Calculations on the lanthanum lutetium vanadium oxide LaLuV2O8 in I-4m2 ((001) in-plane biaxial strain of +1%, no out-of-plane cell relaxation) with PBEsol (remark: without LO-TO splitting) yield a highest zone-center phonon of 884 cm⁻¹.

Calculations on Ag2Cu2TiTe4 in I-42m (+1.5% biaxial strain in the (001) plane, other dimensions held) with HSE06 (remark: without LO-TO splitting) yield a highest zone-center phonon of 272 cm⁻¹.